DFT results

a-InGaZnO (In:Ga:Zn = 1:4:1), O atom (of a hydroxyl; neighbours Ga at 1.93 Å (which has 5 O), In at 2.30 Å (6 O); H at 0.967 Å; 0.97 Å from the defect) at interstitial H (charge +1; as a hydroxyl; nearest metals Ga at 2.4 Å, In at 2.8 Å, Ga at 2.8 Å, Ga at 3.0 Å and In at 3.1 Å), 1 eV broadening, energies calibrated against the measured ZnO peak / r²SCAN with half a core hole (remark: not checked against measurements; a learned potential made the glass) / peak cross-section of the O K-edge absorption (1st of 4 peaks): 1.32 Mb / peak cross-section of the O K-edge absorption (2nd of 4 peaks): 0.95 Mb / peak cross-section of the O K-edge absorption (3rd of 4 peaks): 0.98 Mb / peak cross-section of the O K-edge absorption (4th of 4 peaks): 0.55 Mb
a-In-Zn-O (cation ratio In:Zn = 1:1), O atom (neighbours Zn at 1.98 Å (which has 4 O), Zn at 2.00 Å (4 O), In at 2.10 Å (4 O), In at 2.39 Å (6 O)), melt-quench model no. 6, without defects, 1 eV smearing, energy calibration from the experimental ZnO peak position / r²SCAN with half a core hole (remark: not checked against measurements; a learned potential made the glass) / peak cross-section of the O K-edge absorption (1st of 2 peaks): 1.20 Mb / peak cross-section of the O K-edge absorption (2nd of 2 peaks): 0.55 Mb
a-InGaZnO (In:Ga:Zn = 2:3:1), O atom (neighbours Ga at 1.81 Å (which has 4 O), Ga at 1.87 Å (4 O), Zn at 1.92 Å (4 O); 2.65 Å from the defect) at an O vacancy (charge 0; the missing O was bonded to 1 In, 2 Ga and 1 Zn; nearest metals In at 1.6 Å, Ga at 1.7 Å, Ga at 2.3 Å, Zn at 2.8 Å and Ga at 3.4 Å), 1 eV broadening, energies calibrated against the measured ZnO peak / r²SCAN with half a core hole (remark: not checked against measurements; a learned potential made the glass) / peak cross-section of the O K-edge absorption (1st of 3 peaks): 1.15 Mb / peak cross-section of the O K-edge absorption (2nd of 3 peaks): 0.94 Mb / peak cross-section of the O K-edge absorption (3rd of 3 peaks): 0.49 Mb
a-In-Zn-O (cation ratio In:Zn = 5:1), O atom (neighbours In at 2.02 Å (which has 4 O), In at 2.12 Å (6 O), In at 2.18 Å (6 O)), melt-quench model no. 1, without defects, 1 eV smearing, energy calibration from the experimental ZnO peak position / LAK with a full core hole on r²SCAN geometries (remark: not checked against measurements; a learned potential made the glass) / peak cross-section of the O K-edge absorption (1st of 2 peaks): 0.85 Mb / peak cross-section of the O K-edge absorption (2nd of 2 peaks): 0.77 Mb
a-In-Zn-O (cation ratio In:Zn = 1:2), O atom (neighbours Zn at 1.96 Å (which has 5 O), Zn at 1.97 Å (4 O), In at 2.13 Å (6 O), In at 2.25 Å (6 O)), melt-quench model no. 5, without defects, 1 eV smearing, energy calibration from the experimental ZnO peak position / r²SCAN with half a core hole (remark: not checked against measurements; a learned potential made the glass) / peak cross-section of the O K-edge absorption (1st of 4 peaks): 0.83 Mb / peak cross-section of the O K-edge absorption (2nd of 4 peaks): 0.95 Mb / peak cross-section of the O K-edge absorption (3rd of 4 peaks): 0.85 Mb / peak cross-section of the O K-edge absorption (4th of 4 peaks): 0.90 Mb
a-InGaZnO (In:Ga:Zn = 3:2:1), O atom (neighbours Ga at 1.88 Å (which has 5 O), In at 2.08 Å (5 O), In at 2.10 Å (6 O)), melt-quench model no. 8, without defects, 1 eV smearing, energy calibration from the experimental ZnO peak position / LAK with a full core hole on r²SCAN geometries (remark: not checked against measurements; a learned potential made the glass) / peak cross-section of the O K-edge absorption (1st of 4 peaks): 0.84 Mb / peak cross-section of the O K-edge absorption (2nd of 4 peaks): 0.75 Mb / peak cross-section of the O K-edge absorption (3rd of 4 peaks): 0.74 Mb / peak cross-section of the O K-edge absorption (4th of 4 peaks): 0.74 Mb
a-In-Zn-O (cation ratio In:Zn = 2:1), O atom (neighbours In at 2.04 Å (which has 5 O), In at 2.16 Å (5 O), In at 2.17 Å (5 O)), melt-quench model no. 7, without defects, 1 eV smearing, energy calibration from the experimental ZnO peak position / r²SCAN with half a core hole (remark: not checked against measurements; a learned potential made the glass) / peak cross-section of the O K-edge absorption (1st of 3 peaks): 1.17 Mb / peak cross-section of the O K-edge absorption (2nd of 3 peaks): 1.03 Mb / peak cross-section of the O K-edge absorption (3rd of 3 peaks): 0.42 Mb
a-Ga-Zn-O (cation ratio Ga:Zn = 1:5), O atom (neighbours Ga at 1.85 Å (which has 4 O), Zn at 1.91 Å (4 O), Zn at 1.98 Å (4 O), Zn at 2.40 Å (4 O)), melt-quench model no. 5, without defects, 1 eV smearing, energy calibration from the experimental ZnO peak position / r²SCAN with a full core hole (remark: not checked against measurements; a learned potential made the glass) / peak cross-section of the O K-edge absorption (1st of 4 peaks): 1.23 Mb / peak cross-section of the O K-edge absorption (2nd of 4 peaks): 0.77 Mb / peak cross-section of the O K-edge absorption (3rd of 4 peaks): 0.55 Mb / peak cross-section of the O K-edge absorption (4th of 4 peaks): 0.42 Mb
a-In-Zn-O (cation ratio In:Zn = 1:5), O atom (neighbours Zn at 1.91 Å (which has 4 O), Zn at 1.96 Å (4 O), Zn at 2.01 Å (4 O), Zn at 2.24 Å (4 O)), melt-quench model no. 4, without defects, 1 eV smearing, energy calibration from the experimental ZnO peak position / LAK with a full core hole on r²SCAN geometries (remark: not checked against measurements; a learned potential made the glass) / peak cross-section of the O K-edge absorption (1st of 3 peaks): 0.95 Mb / peak cross-section of the O K-edge absorption (2nd of 3 peaks): 0.39 Mb / peak cross-section of the O K-edge absorption (3rd of 3 peaks): 0.37 Mb
amorphous InGaZnO4 (cooled at 3 K/ps), O atom (neighbours Zn at 1.97 Å (which has 4 O), Zn at 2.13 Å (5 O), In at 2.18 Å (6 O), In at 2.21 Å (5 O)), defect-free, quenched sample 8, 1 eV broadening, energy scale calibrated to ZnO's measured peak / LAK with a full core hole on r²SCAN geometries (remark: not checked against measurements; a learned potential made the glass) / peak cross-section of the O K-edge absorption (1st of 3 peaks): 1.31 Mb / peak cross-section of the O K-edge absorption (2nd of 3 peaks): 0.53 Mb / peak cross-section of the O K-edge absorption (3rd of 3 peaks): 0.44 Mb
a-InGaZnO (In:Ga:Zn = 2:2:1), O atom (neighbours Ga at 1.81 Å (which has 4 O), Ga at 1.95 Å (5 O), Zn at 2.08 Å (5 O)), melt-quench model no. 6, without defects, 1 eV smearing, energy calibration from the experimental ZnO peak position / LAK with a full core hole on r²SCAN geometries (remark: not checked against measurements; a learned potential made the glass) / peak cross-section of the O K-edge absorption (1st of 3 peaks): 1.18 Mb / peak cross-section of the O K-edge absorption (2nd of 3 peaks): 0.70 Mb / peak cross-section of the O K-edge absorption (3rd of 3 peaks): 0.55 Mb
a-Ga-Zn-O (cation ratio Ga:Zn = 5:1), O atom (neighbours Ga at 1.89 Å (which has 4 O), Ga at 1.93 Å (4 O), Ga at 2.07 Å (4 O); 3.15 Å from the defect) at an O vacancy (charge +2; the missing O was bonded to 2 Ga and 2 Zn; nearest metals Ga at 2.2 Å, Ga at 2.4 Å, Zn at 2.5 Å, Zn at 2.8 Å and Ga at 3.4 Å), 1 eV broadening, energies calibrated against the measured ZnO peak / r²SCAN with a full core hole (remark: not checked against measurements; a learned potential made the glass) / peak cross-section of the O K-edge absorption (1st of 3 peaks): 1.10 Mb / peak cross-section of the O K-edge absorption (2nd of 3 peaks): 1.15 Mb / peak cross-section of the O K-edge absorption (3rd of 3 peaks): 0.92 Mb
amorphous In-Ga oxide (In:Ga = 1:5), O atom (neighbours Ga at 1.88 Å (which has 5 O), Ga at 1.88 Å (4 O), Ga at 2.06 Å (5 O)), defect-free, quenched sample 5, 1 eV broadening, energy scale calibrated to ZnO's measured peak / r²SCAN with half a core hole (remark: not checked against measurements; a learned potential made the glass) / peak cross-section of the O K-edge absorption (1st of 3 peaks): 1.28 Mb / peak cross-section of the O K-edge absorption (2nd of 3 peaks): 1.15 Mb / peak cross-section of the O K-edge absorption (3rd of 3 peaks): 0.65 Mb
a-Ga-Zn-O (cation ratio Ga:Zn = 1:1), O atom (neighbours Ga at 1.84 Å (which has 4 O), Ga at 1.86 Å (4 O), Ga at 1.94 Å (3 O); 3.18 Å from the defect) at an O vacancy (charge 0; the missing O was bonded to 2 Ga and 1 Zn; nearest metals Zn at 1.6 Å, Ga at 1.6 Å, Ga at 2.7 Å, Zn at 3.7 Å and Ga at 3.7 Å), 1 eV broadening, energies calibrated against the measured ZnO peak / LAK with a full core hole on r²SCAN geometries (remark: not checked against measurements; a learned potential made the glass) / peak cross-section of the O K-edge absorption (1st of 3 peaks): 1.00 Mb / peak cross-section of the O K-edge absorption (2nd of 3 peaks): 1.03 Mb / peak cross-section of the O K-edge absorption (3rd of 3 peaks): 0.42 Mb
a-Ga-Zn-O (cation ratio Ga:Zn = 1:2), O atom (neighbours Ga at 1.92 Å (which has 4 O), Zn at 1.99 Å (4 O), Zn at 2.00 Å (4 O), Zn at 2.01 Å (4 O)), melt-quench model no. 7, without defects, 1 eV smearing, energy calibration from the experimental ZnO peak position / LAK with a full core hole on r²SCAN geometries (remark: not checked against measurements; a learned potential made the glass) / peak cross-section of the O K-edge absorption (1st of 4 peaks): 1.05 Mb / peak cross-section of the O K-edge absorption (2nd of 4 peaks): 0.83 Mb / peak cross-section of the O K-edge absorption (3rd of 4 peaks): 0.69 Mb / peak cross-section of the O K-edge absorption (4th of 4 peaks): 0.39 Mb
a-InGaZnO (In:Ga:Zn = 1:2:1), O atom (neighbours Zn at 1.95 Å (which has 4 O), Ga at 1.95 Å (5 O), Ga at 2.02 Å (5 O), Zn at 2.03 Å (4 O)), melt-quench model no. 8, without defects, 1 eV smearing, energy calibration from the experimental ZnO peak position / r²SCAN with a full core hole (remark: not checked against measurements; a learned potential made the glass) / peak cross-section of the O K-edge absorption (1st of 4 peaks): 1.42 Mb / peak cross-section of the O K-edge absorption (2nd of 4 peaks): 1.16 Mb / peak cross-section of the O K-edge absorption (3rd of 4 peaks): 0.57 Mb / peak cross-section of the O K-edge absorption (4th of 4 peaks): 0.44 Mb
a-InGaZnO (In:Ga:Zn = 1:3:2), O atom (neighbours Ga at 1.82 Å (which has 4 O), Zn at 2.04 Å (4 O), In at 2.07 Å (5 O)), melt-quench model no. 7, without defects, 1 eV smearing, energy calibration from the experimental ZnO peak position / LAK with a full core hole on r²SCAN geometries (remark: not checked against measurements; a learned potential made the glass) / peak cross-section of the O K-edge absorption (1st of 4 peaks): 0.78 Mb / peak cross-section of the O K-edge absorption (2nd of 4 peaks): 0.85 Mb / peak cross-section of the O K-edge absorption (3rd of 4 peaks): 0.70 Mb / peak cross-section of the O K-edge absorption (4th of 4 peaks): 0.40 Mb
amorphous In-Ga-Zn oxide (In:Ga:Zn = 3:1:2), O atom (of a hydroxyl; neighbours In at 2.14 Å (which has 6 O), In at 2.31 Å (6 O), In at 2.46 Å (6 O); H at 0.977 Å; 0.98 Å from the defect) at interstitial H (charge +1; as a hydroxyl; nearest metals In at 2.6 Å, In at 2.7 Å, In at 2.8 Å, Ga at 2.8 Å and In at 2.9 Å), 1 eV broadening, energy scale calibrated to ZnO's measured peak / r²SCAN with a full core hole (remark: not checked against measurements; a learned potential made the glass) / peak cross-section of the O K-edge absorption (1st of 2 peaks): 1.49 Mb / peak cross-section of the O K-edge absorption (2nd of 2 peaks): 0.94 Mb
amorphous In-Ga oxide (In:Ga = 1:2), O atom (neighbours Ga at 1.85 Å (which has 4 O), Ga at 1.90 Å (3 O), Ga at 1.93 Å (4 O); 2.2 Å from the defect) at an O vacancy (charge 0; the missing O was bonded to 4 Ga; nearest metals Ga at 1.8 Å, Ga at 2.1 Å, Ga at 2.3 Å, Ga at 2.3 Å and Ga at 3.2 Å), 1 eV broadening, energy scale calibrated to ZnO's measured peak / LAK with a full core hole on r²SCAN geometries (remark: not checked against measurements; a learned potential made the glass) / peak cross-section of the O K-edge absorption (1st of 2 peaks): 1.17 Mb / peak cross-section of the O K-edge absorption (2nd of 2 peaks): 0.59 Mb
amorphous In-Ga oxide (In:Ga = 1:1), O atom (neighbours In at 2.22 Å (which has 5 O), In at 2.24 Å (5 O), Ga at 2.24 Å (5 O), In at 2.30 Å (5 O); 2.42 Å from the defect) at an O vacancy (charge +2; the missing O was bonded to 2 In and 1 Ga; nearest metals In at 1.9 Å, In at 2.3 Å, Ga at 2.6 Å, Ga at 3.1 Å and In at 3.2 Å), 1 eV broadening, energy scale calibrated to ZnO's measured peak / r²SCAN with half a core hole (remark: not checked against measurements; a learned potential made the glass) / peak cross-section of the O K-edge absorption (1st of 2 peaks): 1.36 Mb / peak cross-section of the O K-edge absorption (2nd of 2 peaks): 1.11 Mb
a-In₂O₃, O atom (of a hydroxyl; neighbours In at 2.17 Å (which has 6 O), In at 2.21 Å (5 O), In at 2.38 Å (6 O); H at 0.971 Å; 0.97 Å from the defect) at interstitial H (charge +1; as a hydroxyl; nearest metals In at 2.7 Å, In at 2.7 Å, In at 2.7 Å, In at 3.2 Å and In at 3.8 Å), 1 eV broadening, energies calibrated against the measured ZnO peak / LAK with a full core hole on r²SCAN geometries (remark: not checked against measurements; a learned potential made the glass; the structure isn't a minimum in HSE06) / peak cross-section of the O K-edge absorption (1st of 3 peaks): 1.53 Mb / peak cross-section of the O K-edge absorption (2nd of 3 peaks): 0.84 Mb / peak cross-section of the O K-edge absorption (3rd of 3 peaks): 0.54 Mb
a-In-Ga-O (cation ratio In:Ga = 2:1), O atom (neighbours Ga at 1.80 Å (which has 4 O), In at 2.05 Å (6 O), In at 2.11 Å (6 O)), 1 eV broadening applied, energies calibrated with the experimental ZnO peak, for defect-free quenched realization 1 after reorganising to a lower-energy structure / r²SCAN with half a core hole (remark: not checked against measurements; a learned potential made the glass) / peak cross-section of the O K-edge absorption (1st of 2 peaks): 1.04 Mb / peak cross-section of the O K-edge absorption (2nd of 2 peaks): 1.11 Mb
a-InGaZnO (In:Ga:Zn = 4:1:1), O atom (neighbours In at 2.09 Å (which has 6 O), In at 2.16 Å (5 O), In at 2.18 Å (5 O), In at 2.26 Å (7 O)), 1 eV broadening applied, energies calibrated with the experimental ZnO peak, for defect-free quenched realization 7 after reorganising to a lower-energy structure / LAK with a full core hole on r²SCAN geometries (remark: not checked against measurements; a learned potential made the glass) / peak cross-section of the O K-edge absorption (1st of 2 peaks): 0.83 Mb / peak cross-section of the O K-edge absorption (2nd of 2 peaks): 1.12 Mb
amorphous In-Ga-Zn oxide (In:Ga:Zn = 1:3:6), O atom (of a hydroxyl; neighbours Zn at 2.02 Å (which has 4 O), Zn at 2.08 Å (4 O), In at 2.46 Å (5 O); H at 0.989 Å; 0.99 Å from the defect) at interstitial H (charge +1; as a hydroxyl; nearest metals Zn at 2.2 Å, Zn at 2.4 Å, Ga at 2.4 Å, In at 2.7 Å and Zn at 2.8 Å), 1 eV broadening, energy scale calibrated to ZnO's measured peak / r²SCAN with a full core hole (remark: not checked against measurements; a learned potential made the glass) / peak cross-section of the O K-edge absorption (1st of 3 peaks): 0.99 Mb / peak cross-section of the O K-edge absorption (2nd of 3 peaks): 1.21 Mb / peak cross-section of the O K-edge absorption (3rd of 3 peaks): 0.41 Mb